First-principles data

* theta-Al2Cu: PBEsol E_form -0.17 eV/atom [lab value: formation enthalpy -40.2 kJ/mol (θ)]